{"compound": "Sr2TmNbO6", "space_group": "Imm2", "system": "(010) surface plane", "method": "r2SCAN+rVV10", "remark": "from the mean of two faces 0.7 eV apart; about 1.1 eV more on a face of like energy; the crystal distorts in a learned potential; 4f levels left out", "semilocal EA [eV]": 1.64, "VBM depth below vacuum (semi-local functional) [eV]": 5.20}
{"compound": "Ba3OsN3", "space_group": "P6_3/m", "system": "(0001) surface plane", "method": "r2SCAN+rVV10", "semilocal EA [eV]": 2.32, "VBM depth below vacuum (semi-local functional) [eV]": 2.71}